Calculated properties

According to r2SCAN+rVV10, C20H20AsF6O4S8 in P-1 has a 2p-projected local density of states at the Fermi level per eV per fluorine atom of 0.00. According to r2SCAN meta-GGA, IrFe3Y2 in P6_3/mmc has a 4d-projected local density of states at the Fermi level per eV per yttrium atom of 0.44, a 3d-projected local density of states at the Fermi level per eV per iron atom of 0.51 and a 5d-projected local density of states at the Fermi level per eV per iridium atom of 0.24. According to r2SCAN meta-GGA, La4Ge3 in I-43d has a 5d-projected local density of states at the Fermi level per eV per lanthanum atom of 0.033, a 4f-projected local density of states at the Fermi level per eV per lanthanum atom of 0.003, a 4s-projected local density of states at the Fermi level per eV per germanium atom of 0.001 and a 4p-projected local density of states at the Fermi level per eV per germanium atom of 0.009. At the r2SCAN meta-GGA level, Ta5W6Mo in Immm shows a 5d-projected local density of states at the Fermi level per eV per tantalum atom of 0.38, a 5d-projected local density of states at the Fermi level per eV per tungsten atom of 0.51 and a 4d-projected local density of states at the Fermi level per eV per molybdenum atom of 0.28. At the r2SCAN meta-GGA level, Al3Ir2Ba2 in C2/m shows a 5d-projected local density of states at the Fermi level per eV per barium atom of 0.51, a 5d-projected local density of states at the Fermi level per eV per iridium atom of 0.33 and a 3p-projected local density of states at the Fermi level per eV per aluminum atom of 0.37. According to r2SCAN meta-GGA, OsRuLa2P2O2 in P-4m2 has a 5d-projected local density of states at the Fermi level per eV per lanthanum atom of 0.079, a 4f-projected local density of states at the Fermi level per eV per lanthanum atom of 0.017, a 4d-projected local density of states at the Fermi level per eV per ruthenium atom of 0.51, a 5d-projected local density of states at the Fermi level per eV per osmium atom of 0.43, a 3p-projected local density of states at the Fermi level per eV per phosphorus atom of 0.15 and a 2p-projected local density of states at the Fermi level per eV per oxygen atom of 0.019. At the r2SCAN meta-GGA level, In5Ni2Nb4 in P2/m shows a 4d-projected local density of states at the Fermi level per eV per niobium atom of 0.79, a 3d-projected local density of states at the Fermi level per eV per nickel atom of 0.44, a 5s-projected local density of states at the Fermi level per eV per indium atom of 0.030 and a 5p-projected local density of states at the Fermi level per eV per indium atom of 0.15. According to r2SCAN+rVV10, MgEuCsSe3 in Cmcm has a 5d-projected local density of states at the Fermi level per eV per europium atom of 0.029, a 4f-projected local density of states at the Fermi level per eV per europium atom of 1.38 and a 4p-projected local density of states at the Fermi level per eV per selenium atom of 0.33. According to r2SCAN meta-GGA, Ni4ScSi2 in P4_2/mnm has a 3d-projected local density of states at the Fermi level per eV per scandium atom of 0.90, a 3d-projected local density of states at the Fermi level per eV per nickel atom of 0.80 and a 3p-projected local density of states at the Fermi level per eV per silicon atom of 0.52. According to r2SCAN meta-GGA, Zn22Co3 in C2/m has a 3d-projected local density of states at the Fermi level per eV per cobalt atom of 1.25 and a 3d-projected local density of states at the Fermi level per eV per zinc atom of 0.007. According to r2SCAN meta-GGA, CuIr2Hf in P4/mmm has a 5d-projected local density of states at the Fermi level per eV per hafnium atom of 0.21, a 5d-projected local density of states at the Fermi level per eV per iridium atom of 1.25 and a 3d-projected local density of states at the Fermi level per eV per copper atom of 0.45. According to r2SCAN meta-GGA, Cr2Mn3Ga in P4/mmm has a 3d-projected local density of states at the Fermi level per eV per chromium atom of 0.93, a 3d-projected local density of states at the Fermi level per eV per manganese atom of 0.33, a 4s-projected local density of states at the Fermi level per eV per gallium atom of 0.11 and a 4p-projected local density of states at the Fermi level per eV per gallium atom of 0.21. According to r2SCAN meta-GGA, Ni12Mn3Mo in P4/mmm has a 4d-projected local density of states at the Fermi level per eV per molybdenum atom of 0.95, a 3d-projected local density of states at the Fermi level per eV per manganese atom of 0.16 and a 3d-projected local density of states at the Fermi level per eV per nickel atom of 0.48. According to r2SCAN meta-GGA, Pt3As2 in C2/c has a 5d-projected local density of states at the Fermi level per eV per platinum atom of 0.24, a 4s-projected local density of states at the Fermi level per eV per arsenic atom of 0.047 and a 4p-projected local density of states at the Fermi level per eV per arsenic atom of 0.31. According to r2SCAN meta-GGA, Ni4Fe in Immm has a 3d-projected local density of states at the Fermi level per eV per iron atom of 0.47 and a 3d-projected local density of states at the Fermi level per eV per nickel atom of 0.93. According to r2SCAN meta-GGA, Ni3Pt2Cu3 in Pmmm has a 3d-projected local density of states at the Fermi level per eV per nickel atom of 1.10, a 5d-projected local density of states at the Fermi level per eV per platinum atom of 0.43 and a 3d-projected local density of states at the Fermi level per eV per copper atom of 0.22. According to r2SCAN meta-GGA, Ni15IrGe4 in P4/mmm has a 3d-projected local density of states at the Fermi level per eV per nickel atom of 0.81, a 5d-projected local density of states at the Fermi level per eV per iridium atom of 1.06, a 4s-projected local density of states at the Fermi level per eV per germanium atom of 0.028 and a 4p-projected local density of states at the Fermi level per eV per germanium atom of 0.14. At the r2SCAN meta-GGA level, AlV6Sb in Amm2 shows a 3d-projected local density of states at the Fermi level per eV per vanadium atom of 0.61, a 3p-projected local density of states at the Fermi level per eV per aluminum atom of 0.12, a 5s-projected local density of states at the Fermi level per eV per antimony atom of 0.004 and a 5p-projected local density of states at the Fermi level per eV per antimony atom of 0.048. At the r2SCAN meta-GGA level, LaMgGa4 in P6/mmm shows a 5d-projected local density of states at the Fermi level per eV per lanthanum atom of 0.47, a 4f-projected local density of states at the Fermi level per eV per lanthanum atom of 0.044, a 4s-projected local density of states at the Fermi level per eV per gallium atom of 0.069 and a 4p-projected local density of states at the Fermi level per eV per gallium atom of 0.20. According to r2SCAN meta-GGA, ordered Ba0.5Sr0.5Sn2 in F-43m has a 5d-projected local density of states at the Fermi level per eV per barium atom of 0.056, a 4d-projected local density of states at the Fermi level per eV per strontium atom of 0.025, a 5s-projected local density of states at the Fermi level per eV per tin atom of 0.023 and a 5p-projected local density of states at the Fermi level per eV per tin atom of 0.073. According to r2SCAN meta-GGA, V3Co4Ga in P4/mmm has a 3d-projected local density of states at the Fermi level per eV per vanadium atom of 0.83, a 3d-projected local density of states at the Fermi level per eV per cobalt atom of 0.19, a 4s-projected local density of states at the Fermi level per eV per gallium atom of 0.006 and a 4p-projected local density of states at the Fermi level per eV per gallium atom of 0.14. According to r2SCAN meta-GGA, Au2PtLa6N in P2_1/c has a 5d-projected local density of states at the Fermi level per eV per lanthanum atom of 0.92, a 4f-projected local density of states at the Fermi level per eV per lanthanum atom of 0.087, a 5d-projected local density of states at the Fermi level per eV per platinum atom of 0.12, a 5d-projected local density of states at the Fermi level per eV per gold atom of 0.057 and a 2p-projected local density of states at the Fermi level per eV per nitrogen atom of 0.082. At the r2SCAN meta-GGA level, PtLaCa2Ba in P4/mmm shows a 5d-projected local density of states at the Fermi level per eV per barium atom of 1.14, a 3d-projected local density of states at the Fermi level per eV per calcium atom of 0.38, a 5d-projected local density of states at the Fermi level per eV per lanthanum atom of 0.80, a 4f-projected local density of states at the Fermi level per eV per lanthanum atom of 0.098 and a 5d-projected local density of states at the Fermi level per eV per platinum atom of 0.087. According to r2SCAN meta-GGA, β-AuTi3 in Pm-3n has a 3d-projected local density of states at the Fermi level per eV per titanium atom of 0.97 and a 5d-projected local density of states at the Fermi level per eV per gold atom of 0.10. At the r2SCAN meta-GGA level, Ag2CaSr2 in P4/mbm shows a 4d-projected local density of states at the Fermi level per eV per strontium atom of 0.75, a 3d-projected local density of states at the Fermi level per eV per calcium atom of 0.76 and a 4d-projected local density of states at the Fermi level per eV per silver atom of 0.031. At the r2SCAN meta-GGA level, Rh6HfGe4 in P-6m2 shows a 5d-projected local density of states at the Fermi level per eV per hafnium atom of 0.49, a 4d-projected local density of states at the Fermi level per eV per rhodium atom of 0.44, a 4s-projected local density of states at the Fermi level per eV per germanium atom of 0.041 and a 4p-projected local density of states at the Fermi level per eV per germanium atom of 0.14. At the r2SCAN meta-GGA level, Pd2PrO4 in I4_1/a shows a 5d-projected local density of states at the Fermi level per eV per praseodymium atom of 0.055, a 4d-projected local density of states at the Fermi level per eV per palladium atom of 1.03 and a 2p-projected local density of states at the Fermi level per eV per oxygen atom of 0.38. At the r2SCAN meta-GGA level, Pt2TiSc in Pmma shows a 3d-projected local density of states at the Fermi level per eV per scandium atom of 0.53, a 3d-projected local density of states at the Fermi level per eV per titanium atom of 1.00 and a 5d-projected local density of states at the Fermi level per eV per platinum atom of 0.18. At the r2SCAN meta-GGA level, Al3In4AgSr2 in P-4m2 shows a 4d-projected local density of states at the Fermi level per eV per strontium atom of 0.29, a 4d-projected local density of states at the Fermi level per eV per silver atom of 0.055, a 5s-projected local density of states at the Fermi level per eV per indium atom of 0.046, a 5p-projected local density of states at the Fermi level per eV per indium atom of 0.28 and a 3p-projected local density of states at the Fermi level per eV per aluminum atom of 0.21. At the r2SCAN meta-GGA level, Pt6SrP2 in Pa-3 shows a 4d-projected local density of states at the Fermi level per eV per strontium atom of 0.19, a 5d-projected local density of states at the Fermi level per eV per platinum atom of 0.30 and a 3p-projected local density of states at the Fermi level per eV per phosphorus atom of 0.29. At the r2SCAN meta-GGA level, VCuSrSe3 in P2_1/m shows a 4d-projected local density of states at the Fermi level per eV per strontium atom of 0.037, a 3d-projected local density of states at the Fermi level per eV per copper atom of 0.17, a 3d-projected local density of states at the Fermi level per eV per vanadium atom of 1.45 and a 4p-projected local density of states at the Fermi level per eV per selenium atom of 0.14. According to r2SCAN meta-GGA, Hf4AuN3 in P6_3/mmc has a 5d-projected local density of states at the Fermi level per eV per gold atom of 0.11, a 5d-projected local density of states at the Fermi level per eV per hafnium atom of 0.43 and a 2p-projected local density of states at the Fermi level per eV per nitrogen atom of 0.084.